{"compound": "silanol-terminated SiO2 (α-cristobalite, (101) face) with 4.9 single ≡Si–OH sites per nm²", "system": "C atom (in C4H11N2, which has no bond to the surface; bonded to 3 H and N; one of 2 alike) of reacted N,N'-dimethylacetamidine (turned into C4H11N2 (with H from the slab, with no bond to the surface)), adsorbate coverage of 0.61 per nm²", "method": "r²SCAN+rVV10", "remark": "other products may be lower", "bonded C–H distance [angstrom]": 1.09, "bonded C–N distance [angstrom]": 1.45, "height along the surface normal, measured from the adsorbate-free slab's topmost heavy atom [angstrom]": 1.2}